First-principles data

Formula  Symmetry  Case  Method  Theoretical band gap [eV]
BiSbTe3  -  sheet  rSCAN  0.4
ordered Ta₀.₅Nb₀.₅C  Cm, monoclinic  +1% [001] uniaxial strain, lateral dimensions fixed  PBEsol  0.0
InGaAl2N4  I-4  at 7.5 GPa  GW (G0W0@PBE)  3.6
ordered Hf₀.₅Ti₀.₅S₂  I4̄m2, tetragonal  under biaxial strain of +1.5% in the (100) plane  PBE  0.0